Calculated properties

Within r2SCAN, GdIn [P4/mmm] is found to have an occupation n_5d per Gd atom of 2.2, a DOS-weighted average of E − E_F over occupied Gd 5d states of -1.76 eV, an occupation n_4f per Gd atom of 7.0, a DOS-weighted average of E − E_F over occupied Gd 4f states of -5.54 eV, an occupation n_5s per In atom of 1.1 and a DOS-weighted average of E − E_F over occupied In 5s states of -5.52 eV. Within r2SCAN, In3Mg9Ba2 [C2/c, No. 15] is found to have an occupation n_5p per Ba atom of 6.0, a DOS-weighted average of E − E_F over occupied Ba 5p states of -13.88 eV, an occupation n_5s per In atom of 1.6, a DOS-weighted average of E − E_F over occupied In 5s states of -5.67 eV, an occupation n_5p per In atom of 3.9 and a DOS-weighted average of E − E_F over occupied In 5p states of -1.90 eV.